Calculated properties

At the DFT-PBEsol level, trigonal intermetallic Pd₉Ag₂Au in P3̄m1 shows a longitudinal speed of sound in a polycrystal of 4.543 km/s, a transverse speed of sound in a polycrystal of 2.094 km/s and an elastic Debye temperature of 284.6 K.
According to DFT-PBEsol, monoclinic TiNbRu₄Rh₂Al₄ in C2/m has a longitudinal speed of sound in a polycrystal of 6.643 km/s, a transverse speed of sound in a polycrystal of 3.656 km/s and an elastic Debye temperature of 506.2 K.
According to DFT-PBEsol, NbTi2Mo3 in Amm2 has a longitudinal speed of sound in a polycrystal of 5.491 km/s, a transverse speed of sound in a polycrystal of 2.306 km/s and an elastic Debye temperature of 310.0 K.
According to PET-OMat-S (machine-learned potential), cubic intermetallic V₂MoRh in Fm3̄m has a longitudinal speed of sound in a polycrystal of 5.994 km/s, a transverse speed of sound in a polycrystal of 2.981 km/s and an elastic Debye temperature of 412.4 K.